DFT results

At the WC level, TlInCl3 (R3) shows a hole mass (harmonic mean over directions) of 1.087 m_e.
According to DFT (LDA), LaCo2SiAs (No. 107) has a density of states within about 0.2 eV of the Fermi level of 0.711 states/eV per atom, a spin polarisation near the Fermi level of 12.14 % and a largest spin moment on one atom of 0.614 μB.